DFT results

* tetragonal SrTe2 [I4/mcm], p-type carriers: r2SCAN + SOC (remark: The undoped crystal's own electrons and holes change the coefficient by 10 μV/K or more up to 10¹⁸ per cm³ at 600 K and up to 10¹⁹ at 900 K, and the second set's often at heavier doping and lower temperature too. Those values, of which some even have their sign reversed, hang on the gap, and on giving electrons and holes the same relaxation time. r2SCAN usually makes a gap too narrow. HSE06 gives these bands a gap of 0.84 eV) Seebeck coefficient at 300 K and a carrier concentration of 1e+18 cm⁻³ 397 μV K⁻¹, Seebeck coefficient at 300 K and a carrier concentration of 1e+19 cm⁻³ 207 μV K⁻¹, Seebeck coefficient at 300 K and a carrier concentration of 1e+20 cm⁻³ 67 μV K⁻¹
* cubic MgHf3N4 [Pm-3m]: DFT-r2SCAN mean Mg on-site force constant 145 N/m, mean Hf on-site force constant 260 N/m, mean N on-site force constant 220 N/m
* orthorhombic Mn2CoSn [Imm2]: DFT-r2SCAN vibrational free energy at 50 K 29 meV/atom, vibrational free energy at 100 K 26 meV/atom, vibrational free energy at 200 K 7 meV/atom, vibrational free energy at 298 K -23 meV/atom, vibrational free energy at 600 K -158 meV/atom, vibrational free energy at 1000 K -396 meV/atom
* CaCuSb [P63/mmc]: DFT-r2SCAN √⟨u_c²⟩ of Ca at 298 K 0.102 Å, u_rms of Ca perpendicular to c at 298 K 0.106 Å, √⟨u_c²⟩ of Cu at 298 K 0.153 Å, u_rms of Cu perpendicular to c at 298 K 0.093 Å, √⟨u_c²⟩ of Sb at 298 K 0.111 Å, u_rms of Sb perpendicular to c at 298 K 0.079 Å
* cubic AuCr2Se4 [Fd-3m]: DFT-r2SCAN ΔH_f -0.61 eV per atom
* KCu2NbS4 [Ama2]: DFT-r2SCAN (remark: signs depend on the cell's orientation) second-order non-linear optical coefficient d31 8.53 pm/V, second-order non-linear optical coefficient d32 -6.97 pm/V, second-order non-linear optical coefficient d33 -2.53 pm/V
* monoclinic KTi2F7 [P2/m]: r2SCAN+U E_hull 3 meV/atom, density 3.34 g/cm³
* orthorhombic SiP, n-type conduction: r2SCAN + SOC peak thermoelectric power factor per relaxation time at 300 K 24 ×10¹⁰ W/(m K² s), peak thermoelectric power factor per relaxation time at 600 K 59 ×10¹⁰ W/(m K² s), peak thermoelectric power factor per relaxation time at 900 K 92 ×10¹⁰ W/(m K² s)